Computed values

## unimolecular decomposition of the isolated GeF(NH2) cation to GeF + NH2⁺
ωB97M-V//ωB97X-D3(BJ) results
remark: not checked against measurements
ΔE of dissociation at 0 K: 5.35 eV

## the transition state of the gas-phase silylation Ru(EtCp)(dmpd) + SiH4 → Ru(EtCp)(SiH3) + Hdmpd, singlet path; Hdmpd: 2,4-dimethyl-1,3-pentadiene, dmpd: 2,4-dimethylpentadienyl
ωB97X-D3(BJ) results
length of the Ru-C bond being cleaved: 2.07 Å
Mayer bond order of the breaking Ru–C bond: 1.82
length of the H-Si bond being cleaved: 2.29 Å
Mayer bond order of the breaking H–Si bond: 0.10
incipient Ru–Si bond distance: 2.35 Å
Ru–Si Mayer bond order (forming bond): 0.90

## interstitial N in a heterostructure of amorphous HfO2 between TiN(111) electrodes carrying 5.2 extra O per square nanometre, 1.6 angstrom from the electrode's outer atomic plane at interface no. 1, 8.6×10¹³ per square centimetre
PBEsol results
remark: one site in one model; the defect moves or rebonds away from this site; includes a wider rearrangement of the stack; the oxide holds a little charge at the Fermi level; only its sign was checked against measurements
change in electron barrier height, ΔΦB,n (positive = higher EWF): -0.07 eV

## C-precovered Mo(321) (7.2 C per nm²) with adsorbed H2, surface cell area 1.11 nm²
RPBE//rev-vdW-DF2 results
remark: the same calculation in rev-vdW-DF2 missed its lab check on clean surfaces; the surface itself rearranges
Ead (negative = bound): -0.25 eV

## suspended 4-cation-layer-thick TiO2 membrane cut parallel to the (101) plane of anatase (I41/amd), before adsorption
one-shot HSE06 on r2SCAN+rVV10 orbitals and geometries results
remark: not checked against measurements; one-shot gaps come out too wide in this compound; the k-mesh can miss a band edge
EA (average of both surfaces): 4.17 eV
calculated bandgap energy (counting any surface states): 4.26 eV

## α-cristobalite SiO2 (101) with silanol number αOH = 4.9 nm⁻² (single silanols), C atom (in a molecule with no bond to the surface; bonded to H, O and C) of intact adsorbed benzaldehyde, at a coverage of 0.61/nm²
PBEsol ΔSCF on r2SCAN+rVV10 geometries results
remark: its lab check passed, but had no case like this; less sure, as electrons probably drifted into a level that the hole pulls down
C 1s binding energy (referenced to the vacuum level of the adsorbate-free surface, calibrated to one measured line): 293.16 eV

## dissociative electron ionisation of an isolated AlF3(C2H4) molecule giving neutral AlF2(C2H4), F⁺ and 2 outgoing electrons
CCSD(T)//ωB97X-D3(BJ) results
remark: not checked against measurements
0 K thermochemical threshold energy: 23.69 eV

## HCl adsorbed on graphite(0001), coverage 0.77 × 10¹⁴ cm⁻², molecular state
rev-vdW-DF2//r2SCAN+rVV10 results
remark: not checked against measurements
energy of adsorption, negative when adsorption is favorable: -0.16 eV

## Ru (01-16) surface [P63/mmc], non-reconstructed, misoriented from the (0001) plane
RPBE on rescaled PBEsol geometries results
remark: not checked against measurements
surface energy: 2.70 J/m2

## pristine RuAl (110) facet, C atom (bonded to H and 2 C, and to Ru of the surface) of intact adsorbed Ru(EtCp)2, at a coverage of 1.00/nm²
PBEsol ΔSCF on r2SCAN+rVV10 geometries results
remark: not checked against measurements; partly dissociated, with a bond stretched by over 18%; at best metastable, as a reacted form is lower
C 1s chemical shift ΔEb against C with H, 2 C and Ru neighbours (the heavy ones at 1.43, 1.43 and 2.18 Å) in Ru(EtCp)2 vapour, corrected by adding the work function of the adsorbate-free substrate: -0.57 eV

## the reaction Ni(CH2CHCH2)2(g) + H2(g) → Ni(s) + 2 CH3CHCH2(g)
CCSD(T) with measured sublimation enthalpies results
ΔHr at 298 K: -1.40 eV

## the intermediate in the aqueous cleavage of the Si-H bond of SiH(SiH3)2-H (a cluster model of silicon) by water, 4 further explicit waters, in pure water, associative path; at this point: adduct
ωB97M-V/SMD//B3LYP-D4 results
Wiberg bond index (WBI) for the Si-H bond to the departing group: 0.73
intrinsic atomic orbital partial charge on the central silicon atom: 0.40 e
IAO charge q(H) of the leaving atom: -0.29 e
Wiberg index of the Si–O bond just formed: 0.34

## initially bare MgO(100), after replacing 2.8 O per nm² by 2 Br each, removal of one surface atom as MgBr2(g), 1.41 nm² cell
r2SCAN+rVV10 results
remark: not checked against measurements; a rebuilt layer, which a real surface needn't reach; an upper bound
lowest removal energy found among the sites, with any ligands supplied by the surface: 2.67 eV

## Bi [R-3m], cleavage along the (0001) plane, A7 phase, cleavage across the 2.53 Å interlayer gap
RPBE on rescaled r2SCAN geometries results
remark: not checked against measurements
ideal work of separation to form two surfaces relaxed with (1×1) periodicity: 0.114 J/m2
unrelaxed cleavage energy (total for both faces): 0.116 J/m2
maximum traction under rigid separation (estimated at the r2SCAN peak-traction opening): 0.82 GPa

## YCuAl [P-62m], r2SCAN structure
HSE06 + Boltzmann transport with a constant mean free path results
remark: the same calculation in r2SCAN missed its lab check
weak-field ordinary Hall coefficient at 295 K with the magnetic field along the a axis: 1.21 ×10⁻¹⁰ m³/C
ordinary Hall coefficient R0 in the low-field limit (T = 295 K, H ∥ c, negative for electrons): 1.14 ×10⁻¹⁰ m³/C
direction-averaged ordinary low-field Hall coefficient RH at 295 K (negative for electrons): 1.19 ×10⁻¹⁰ m³/C

## vapor-phase elimination of atomic Cl from CHClBr2 to give CHBr2
r2SCAN-D4//ωB97X-D3(BJ) results
remark: not checked against measurements
ΔE_diss(0 K): 3.02 eV

## interstitial chlorine in amorphous In2O3, site-averaged, Fermi level at the conduction band minimum (n-type limit), ½Cl2 reference
HSE06 (relaxed in HSE06) results
remark: a learned potential made the glass; not checked against measurements
formation energy in charge state -1: -0.22 eV

## 1:2:2 reaction of gaseous Mo(C6H6)2, SiHCl3 and H2 yielding one formula unit of solid MoSi2 plus 2 C6H6(g) and 6 HCl(g)
rev-vdW-DF2 results
remark: this method missed its lab check, putting depositions too far uphill
reaction energy (electronic): 1.53 eV
reaction free energy at 200 °C with each gas at 1 bar: -0.53 eV
reaction free energy at 300 °C with each gas at 1 bar: -0.95 eV
reaction free energy at 400 °C with each gas at 1 bar: -1.37 eV

## wurtzite BeO [P63mc], interstitial Cu
DD-RSH-CAM results
remark: a lower state may be missing; the carriers may be the host's own; this method missed its lab check on levels
no-phonon line energy for electron trapping by the defect in charge state +2: 7.19 eV
reorganization energy for electron capture by the q = +2 defect: 1.78 eV
average vibrational quantum for electron capture by a centre of charge +2: 96 meV
classical activation energy for non-radiative electron capture by a centre of charge +2: 4.12 eV
vertical emission energy for radiative electron capture by the +2 state: 5.41 eV
300 K emission peak width (FWHM) for capture of a CBM electron by the +2 charge state: 0.99 eV

## the reaction Ti(CH3)2Cp2* → Ti(CH3)2(Cp)* + (Cp)* on Si-terminated C54-TiSi2(111)
harmonic transition-state theory on rev-vdW-DF2 results
remark: this method missed its lab check on barriers; the surface itself rearranges; a much lower path may exist; DFT didn't follow the whole path
log10 of the reverse rate constant in s⁻¹ at 300 °C, per site at unit coverages: 3.1

## [Ni(HO2)3(H2O)3]⁻ in aqueous solution, octahedral, triplet, ligand bound by 3 O, protonated at O ×3; ligand, in any protonation state: peroxide
ωB97M-V/SMD//B3LYP-D4 with 12 explicit outer waters results
total outer-water charge (IAO): -0.35 e

## HfZrO4 [Pc], Si(Hf)–Vac(O) pair, polar orthorhombic phase, Hf and Zr in alternate (001) planes, charge -2, on the O site with 2 Hf at 2.04 to 2.13 Å and 1 Zr at 2.17 Å, atom: Hf with 6 O at 2.05 to 2.42 Å and 1 Si at 2.89 Å, 2.1 Å from the defect
r2SCAN results
Hf Bader charge q (ground state): 2.47 e
change in Hf Bader charge relative to the perfect crystal: -0.19 e

## gas-phase reaction CH3F → CH3 + F
RPBE//PBE0-D3(BJ) results
remark: not checked against measurements
reaction enthalpy at 298 K: 446.4 kJ/mol

## gas-phase dissociative electron attachment e⁻ + HfCp(NMe2)3 → HfCp(NMe2)2⁻ + NMe2
r2SCAN-D4//ωB97X-D3(BJ) results
remark: not checked against measurements
0 K thermochemical threshold energy: 3.62 eV

## antipolar Pbca HfO2 (011) slab in vacuum (5 cation layers), indices defined for lattice constants 10.0, 5.2, 5.0 Å, nothing adsorbed
one-shot HSE06 on r2SCAN+rVV10 orbitals and geometries results
remark: this method missed its lab check; it may have no barrier to the lower form; only metastable; the k-mesh can miss a band edge
IP (bulk VBM, average of both sides): 7.75 eV

## wurtzite AlN containing 16.7 at.% boron relative to total cations, (0001) film, +2% biaxial strain, Al40B8N48 SQS cell, homogeneous polarization switching via the h-BN-like structure
r2SCAN+rVV10 results
remark: this method missed its lab check; real films switch at far lower fields
theoretical intrinsic coercivity from the steepest slope of the polarization-reversal path, forward: 31.9 MV/cm
intrinsic Ec from the steepest slope of the path (backward): 31.7 MV/cm

## low-density amorphous structure of InGaZnO4 at 4.75 grams per cubic centimetre, O atom (bonded to 3 Ga; 2.81 Å from the defect) at interstitial H (charge -1; as H on metal; nearest metals Ga at 1.5 Å, Ga at 3.6 Å, Ga at 3.6 Å and Zn at 3.9 Å)
r2SCAN results
remark: such values missed their lab check; a learned potential made the glass; usually not the lowest form at this charge
¹⁷O NMR quadrupolar coupling parameter C_Q: 5.56 MHz
asymmetry ηQ of the quadrupole coupling tensor: 0.47

## the gas-phase reaction [Ti(OH)4]2 → 2 Ti(OH)4
a collision-limit estimate on ωB97M(2)//PBE0-D3(BJ) results
remark: not checked against measurements
log10 of the upper limit to the high-pressure-limit rate constant (s⁻¹) at 200 °C: 9.4
log10 of the upper limit to the high-pressure-limit rate constant (s⁻¹) at 300 °C: 11.2
log10 of the upper limit to the high-pressure-limit rate constant (s⁻¹) at 400 °C: 12.5

## hexagonal La2O3 [P-3m1], vacancy of La, charge -3, atom: O with 3 La at 2.29 to 2.32 Å, 2.5 Å from the defect
r2SCAN results
O Bader charge q (ground state): -1.33 e
change in O Bader charge relative to the perfect crystal: 0.03 e

## α-Al2O3 [R-3c], Y on Al's site next to interstitial H, charge -1, C3 symmetry, atom: the defect's H, with 1 Al and 1 Y as neighbours
r2SCAN results
Al–H–Y bond angle: 180 °

## the gas-phase reaction SeCl(OiPr) → SeCl + OiPr
a collision-limit estimate on r2SCAN-D4//PBE0-D3(BJ) results
remark: not checked against measurements
log10 of the upper limit to the high-pressure-limit rate constant (s⁻¹) at 200 °C: -6.3
log10 of the upper limit to the high-pressure-limit rate constant (s⁻¹) at 300 °C: -2.0
log10 of the upper limit to the high-pressure-limit rate constant (s⁻¹) at 400 °C: 1.0

## Pt(111) with 8.4 F/nm² on the terrace, etch step *PtF4 + *F → PtF5(g) (the Pt is an adatom, and takes F from the terrace), 1.07 nm² surface cell
rev-vdW-DF2//r2SCAN+rVV10 results
remark: not checked against measurements; the open-shell product is less sure
ΔE_des of the volatile product from its most stable adsorbed configuration located: 2.65 eV